Simulation summary

r2SCAN+rVV10 predicts that SrNiF6 (11-20) [R-3m] (7.1 Å thick film) has a surface energy of 0.39 J/m2.
PBEsol gives Co4ZnGa3 (10-10) [R-3m] (3.5 Å thick film) a surface energy of 2.14 J/m2.
HSE06 gives Ti4Ru (11-20) [R-3m] (6.6 Å thick film) (remark: doubtful: it includes the strain energy of another functional's geometry) a surface energy of 2.39 J/m2.
TM gives Hf3RhS6 (11-20) [R-3] (12.1 Å thick film) (remark: doubtful: it includes the strain energy of another functional's geometry) a surface energy of 0.91 J/m2.
r²SCAN gives TaNb2Mo3 (010) [Cmmm] (6.9 Å thick film) a surface energy of 2.74 J/m2.
BEEF-vdW gives Ta6Nb (100) [C2/m] (10.3 Å thick film) (remark: doubtful: it includes the strain energy of another functional's geometry) a surface energy of 2.73 J/m2.
BEEF-vdW gives Ga3PAs2 (010) [Cmc21] (10.2 Å thick film) (remark: doubtful: it includes the strain energy of another functional's geometry) a surface energy of 0.53 J/m2.
HISS+SOC predicts that the (11-20) surface of KLaS2 [R-3m] (12.7 Å film) (remark: doubtful: it includes the strain energy of another functional's geometry) has a surface energy of 0.73 J/m2.